Calculated properties

formula & case & theory & remark & result \\
\hline
bare Mo(110) & trimethylamine adsorbed, 1.12 nm² cell, gas at 10 Pa & transition-state theory on r2SCAN+rVV10 & - & log10 of the equilibrium fractional coverage by the intact molecule, ignoring reactions (250 °C) -0.4 \\
amorphous In-Ga-Zn oxide (In:Ga:Zn = 1:1:4) & O atom (neighbours In at 2.05 Å (which has 4 O), In at 2.25 Å (6 O), In at 2.27 Å (6 O), Zn at 2.28 Å (4 O); 1.96 Å from the defect) at an O vacancy (charge +2; the missing O was bonded to 1 In and 3 Zn; nearest metals Zn at 1.9 Å, Zn at 2.1 Å, In at 2.2 Å, Zn at 2.5 Å and Zn at 3.6 Å) & r2SCAN with half a core hole & such values missed their lab check; a learned potential made the glass & shift of the onset of the O K-edge absorption (relative to the same atom without the defect) -1.13 eV; shift of the centroid of the O K-edge absorption (relative to the same atom without the defect) -1.05 eV \\